DFT results

HfO2, tetragonal, S.G. P42/nmc, cation sites 12.5% Ga and 12.5% Ta, cell and ions relaxed to zero stress, single Hf24Ga4Ta4O64 SQS cell by r2SCAN+rVV10 (remark: this method missed its lab check; the tetragonal cell is distorted, and is tetragonal only on average; the cell is held, and may deform if free; functionals disagree widely) → mean static permittivity (at fixed strain) 80.5, lowest principal static permittivity (at fixed strain) 17.6, middle principal static permittivity (at fixed strain) 51.0, highest principal static permittivity (at fixed strain) 173.0
anatase TiO2:In,Sb (4 In and 4 Sb at Ti sites, 8-formula-unit cell), most stable configuration found, cell and ions fully relaxed, I-4m2 symmetry, ideal anatase axes (a ≤ b), single-domain response at fixed strain, T = 0 K by LDA (remark: the same calculation in r2SCAN+rVV10 missed its lab check) → mean static permittivity 10.2, static permittivity along a 10.6, static permittivity along b 10.6, static permittivity along c 9.31
single Cu atom on freestanding 1T-SnS2 monolayer with one S vacancy in the top S layer, at the site where it settles coming from above by r2SCAN+rVV10 (remark: this method missed its lab check) → height above the sheet's mid-plane 1.84 Å
gaseous RhCl2(OH), name: dichloro(hydroxo)rhodium by ωB97M-V//ωB97X-D3(BJ) → Rh 4d share of the extra electron's orbital in the relaxed anion 75 %, Cl 3p share of the extra electron's orbital in the relaxed anion 14 %, Rh 5s share of the extra electron's orbital in the relaxed anion 6 %, root-mean-square radius of the extra electron's orbital in the relaxed anion 1.4 Å
low-cristobalite SiO2(101) carrying 4.9 single silanol (≡Si–OH) sites per nm², etch step (*O)2SiF2 + CH2F2(g) → (*O)SiF3 + *OCH2F (CH2F2 breaking the Si-O back bond; once the site has reacted with 1 HF), 1.63 nm² supercell by r2SCAN+rVV10 (remark: not checked against measurements) → adsorption energy before reaction (negative if bound) -0.35 eV, reaction energy (from the separated reactants to the product) -0.15 eV, reaction energy (from the separated reactants to the product, at the best site found) -0.30 eV
Sc-doped layered hexagonal AlN (8.33% of cation sites, layers held flat), wz (0001) in-plane lattice, ε∥ = +3%, 1 SQS, Al44Sc4N48 by LDA (remark: not checked against measurements) → energy relative to the wurtzite film 133.1 meV per formula unit
the gas-phase reaction AsH2(iBu) → AsH3 + Me2C=CH2 by transition-state theory on ωB97M-V//PBE0-D3(BJ) (remark: not checked against measurements) → log10 of the high-pressure rate constant in s⁻¹ (200 °C) -16.7, log10 of the high-pressure rate constant in s⁻¹ (300 °C) -11.4, log10 of the high-pressure rate constant in s⁻¹ (400 °C) -7.7
amorphous Si3N4 with 4.3 NH2 and 4.3 NH per nm², etch step (*N)3Si(NH2) + H2O(g) → (*N)2Si(NH2)(OH) + *NH (H2O breaking the Si-N back bond), at the Si that starts bonded to N at 1.72, N at 1.75, N at 1.77 and N at 1.77 Å, whose 1.77 Å bond breaks, 1.16 nm² cell by HSE06-D3(BJ)//r2SCAN+rVV10 (remark: its edge-sharing tetrahedra may be unusually reactive; one patch of a glass that a learned potential made; one site of one small amorphous model; the surface is metastable, as it has a lower form) → calculated gap of the thin slab with its surface states (with the products adsorbed) 4.56 eV
InGaZnO4 (P2/m), Ga on Zn's site next to interstitial O, Ga and Zn ordered in rows, charge -1, C1 symmetry, atom: the defect's O, with 2 Ga and 1 Zn as neighbours by r²SCAN (remark: further local modes may be missing) → on-site force constant (stiffest axis, with all other atoms held) 41.7 eV/Å², on-site force constant (middle axis, with all other atoms held) 18.9 eV/Å², on-site force constant (softest axis, with all other atoms held) 3.15 eV/Å²
β-NiAl, P substituting for Ni by r²SCAN (remark: not checked against measurements) → relaxation volume 5.0 Å³, slope of the formation energy with tensile biaxial strain in the (001) plane -40 meV/%, slope of the formation energy with tensile strain under uniaxial stress along [100] -12 meV/%
layered Sr-doped Pca2₁ ZrO2, Sr on 6.25% of cation sites filling adjacent cation planes ⊥ b in turn, with compensating vacancies on 3.12% of O sites, Zr30Sr2O62 supercell, zero stress by r2SCAN+rVV10 → volume per cation site 34.40 Å³, mean polar displacement of the anions from their fluorite sites 0.273 Å
Mo(110) with an adatom, reaction Mo* + 4 CO(g) → Mo(CO)4(g) at the added Mo atom (originally bonded to 4 Mo), 1.75 nm² cell by r2SCAN+rVV10 (remark: not checked against measurements) → overall reaction energy per atom removed -2.54 eV
asymmetric Σ3 (77-8)//(-1-14) tilt boundary about [1-10] in BCC Ta by RPBE (remark: not checked against measurements; the work of separation may be too high; may not be converged) → work of separation 4.64 J/m²
O vacancy near the amorphous Al2O3/amorphous In3GaZn2O8 interface, 0.6 Å into the amorphous In3GaZn2O8 from interface 2, total charge +2, reaction: H in the O vacancy + H on a nearby anion → the vacancy + H2 by HISS (remark: one path at one site in one model; the reactants have a lower arrangement; not checked against measurements) → forward barrier 1.30 eV
hydroxylated α-Al2O3(0001) slab bearing 15.3 bridging OH per square nanometer of surface, band of the O-H stretch of OH bonded to two Al (5 modes per cell) at the reacting site after the step O-H* + HfI4 → O-HfI3* + HI, 1.4 nm² supercell by PBEsol (remark: not checked against measurements; the product may have lower forms) → infrared intensity (per cell, field normal to the surface) 190 km/mol
cubic GaAs, B substituting for Ga next to O substituting for As, lowest-energy configuration for each charge state by HSE06 → transition level above the valence band top at a hydrostatic volume change of -1.5% (+1/-1) 0.638 eV, transition level above the valence band top at a hydrostatic volume change of +1.5% (+1/-1) 0.775 eV, transition level above the valence band top at -2% biaxial strain in the (001) plane in the most favourable orientation (+1/-1) 0.417 eV, transition level above the valence band top at +2% biaxial strain in the (001) plane in the most favourable orientation (+1/-1) 0.632 eV, transition level above the valence band top at -1% strain under uniaxial stress along [110] in the most favourable orientation (+1/-1) 0.573 eV, transition level above the valence band top at +1% strain under uniaxial stress along [110] in the most favourable orientation (+1/-1) 0.689 eV
hydroxylated monoclinic HfO2(-111), with 2.3 terminal OH and 2.3 bridging OH per nm², F atom (bonded to Hf of the surface) of reacted XeF2 (split into Xe (on Hf) and 2 × F (on Hf)), coverage 0.76 per nm² by r2SCAN ΔSCF on r2SCAN+rVV10 geometries (remark: not checked against measurements; other products may be lower) → core-level F 1s binding-energy shift (relative to F bonded to Xe in gaseous XeF2) -2.65 eV, initial-state part of the F 1s shift (relative to F bonded to Xe in gaseous XeF2) -1.70 eV, final-state (screening) part of the F 1s shift (relative to F bonded to Xe in gaseous XeF2) -0.95 eV
one added water molecule (whole or as two hydroxyls) in amorphous In-Zn oxide (In:Zn = 5:1), at a site beside a void where it rests at charge 0 as two hydroxyls, with O bonded to In at 2.12 Å, In at 2.12 Å, In at 2.19 Å, and O bonded to Zn at 2.13 Å, Zn at 2.15 Å, In at 2.16 Å by HSE06 (remark: a learned potential made the glass; not checked against measurements, and a related check on crystals missed; one site in one model) → energy as two hydroxyls less that as the whole molecule -0.51 eV
gaseous WF5(NHMe), name: pentafluoro(methylamido)tungsten by r2SCAN-D4//ωB97X-D3(BJ) (remark: not checked against measurements) → vertical ionization energy 10.41 eV, vertical electron affinity 1.69 eV, adiabatic electron affinity 2.19 eV, anion vertical detachment energy 2.63 eV
gaseous Ru(dmae), name: (2-dimethylaminoethoxo)ruthenium by ωB97X-D3(BJ) (remark: a ground state's spin is unsure) → Hirshfeld charge on the Ru atom 0.10 e, Hirshfeld charge on the 2-dimethylaminoethoxo ligand -0.11 e, Hirshfeld spin population on the Ru atom 0.92, Hirshfeld spin population on the 2-dimethylaminoethoxo ligand 0.08
amorphous In-Ga-O with In:Ga = 1:1, O atom (bonded to 2 In and 1 Ga at 1.85 to 2.19 Å), defect-free quenched configuration #2 by r2SCAN with semicore states (remark: such values missed their lab check; a learned potential made the glass) → quadrupole coupling C_Q of ¹⁷O -5.21 MHz
CSL Σ=3 asymmetric tilt boundary in fcc Ir, with (552) of one grain facing (112) of the other and a common [1-10] tilt axis by PBEsol with spin–orbit coupling + Landauer transport (remark: the same calculation in r2SCAN missed its lab check) → specific resistance 0.270 fΩ m², mean electron reflection probability (incident from the (552) grain) 33.7 %, mean electron reflection probability (incident from the (112) grain) 34.2 %, Landauer conductance per area 1.254 ×10¹⁵ S/m²
Ti2TlC MAX phase, structure optimized with r2SCAN by LAK + Boltzmann transport with a constant mean free path (remark: the same calculation in r2SCAN missed its lab check; so anisotropic that a polycrystal's value can lie far from the mean) → ordinary weak-field Hall coefficient at 295 K (negative if electron-like) (field along a) 2.59 ×10⁻¹⁰ m³/C, ordinary weak-field Hall coefficient at 295 K (negative if electron-like) (field along c) 4.64 ×10⁻¹⁰ m³/C, ordinary weak-field Hall coefficient at 295 K (negative if electron-like) (averaged over directions) 3.27 ×10⁻¹⁰ m³/C
tetragonal Ti2Rh (I4/mmm) by RPBE (remark: not checked against measurements) → product ρλ of resistivity and mean free path (constant mean free path, along a) 13.2 ×10⁻¹⁶ Ω m², product ρλ of resistivity and mean free path (constant mean free path, along c) 21.8 ×10⁻¹⁶ Ω m², product ρλ of resistivity and mean free path (constant mean free path, averaged over directions) 15.2 ×10⁻¹⁶ Ω m²
Si-O bond breaking by acid hydrolysis (H3O⁺, aqueous) in the Si(OSiH3)2(OH)-OSiH3 cluster model of SiO2, 3 added explicit waters, c(etchant) = 1 mol/L, along the associative path by ωB97M-V/SMD//B3LYP-D4 (remark: this method missed its lab check; a structure keeps a stray imaginary mode; probably too high, as the hydronium must stay beside the bond) → electronic energy of the second intermediate relative to the separated reactants (adduct) 10.5 kJ/mol
Cu2O(100) with 5.6 bridging OH per nm² (a model of copper's native oxide), tricarbonyl(trimethylenemethane)ruthenium adsorbed on a full inhibitor layer of 3-hexyne (bound by hexyne + H* → C6H11*; 2.8 per nm²), less one molecule per cell,, 1.43 nm² cell, gas at 10 Pa by transition-state theory on rev-vdW-DF2//r2SCAN+rVV10 (remark: not checked against measurements; with estimated vibrations) → log10 of the equilibrium fractional coverage by the intact molecule, ignoring reactions (250 °C) -8.1
gas-phase oxidative addition Ir(C2H4)Cp + H2O → IrH(C2H4)Cp(OH) by ωB97X-D3(BJ) → Hirshfeld charge on the Ir in the first reactant 0.16 e, O-H distance (reacting bond in the second reactant) 0.96 Å, O-H Mayer bond order (reacting bond in the second reactant) 1.00, Hirshfeld charge on the O in the second reactant -0.33 e
bare Cu(111), N,N-dimethylaniline adsorbed, 0.88 nm² cell by transition-state theory on rev-vdW-DF2//r2SCAN+rVV10 (remark: this method missed its lab check on desorption) → Arrhenius activation energy of molecular desorption (250 °C) 0.87 eV, log10 of the rate constant of molecular desorption in s⁻¹ (150 °C) 6.9, log10 of the rate constant of molecular desorption in s⁻¹ (250 °C) 8.9, log10 of the rate constant of molecular desorption in s⁻¹ (350 °C) 10.2, log10 of the rate constant of molecular desorption in s⁻¹ (450 °C) 11.2
wurtzite AlN (P63mc), B on Al's site next to a vacancy of N, in its lowest form at each charge by HSE06 (remark: not checked against measurements) → change in formation energy at a hydrostatic volume change of -1.5% (charge +1, Fermi level at the valence band top) -175 meV, change in formation energy at a hydrostatic volume change of +1.5% (charge +1, Fermi level at the valence band top) 161 meV, change in formation energy at -2% biaxial strain in the (001) plane (charge +1, Fermi level at the valence band top) -460 meV, change in formation energy at +2% biaxial strain in the (001) plane (charge +1, Fermi level at the valence band top) 370 meV, change in formation energy at -1% strain under uniaxial stress along [100] in the most favourable orientation (charge +1, Fermi level at the valence band top) -163 meV, change in formation energy at +1% strain under uniaxial stress along [100] in the most favourable orientation (charge +1, Fermi level at the valence band top) 32 meV
MoBr4(ads) on the mixed Mo–Si termination of tetragonal MoSi2(110) by detailed balance with unit sticking on rev-vdW-DF2 (remark: this method missed its lab check on binding energies) → log10 of the desorption rate constant in s⁻¹ (200 °C) -38.5, log10 of the desorption rate constant in s⁻¹ (300 °C) -28.6, log10 of the desorption rate constant in s⁻¹ (400 °C) -21.7
perovskite-type SrTiO3 co-doped on the Ti sublattice with 1 Sc and 1 Ta per 8 formula units, lowest-energy configuration found, zero stress, space group P1 by DD-PBE0 on r2SCAN+rVV10 geometries (remark: not checked against measurements; functionals give different space groups) → calculated band gap 3.51 eV
(O2)_Se in free-standing monolayer InSe by dielectric-dependent range-separated hybrid r2SCAN (remark: such values missed their lab check) → transition level above valence band (0/-2) 2.96 eV, transition level below conduction band (0/-2) 0.21 eV, transition level relative to the vacuum level (0/-2) -3.98 eV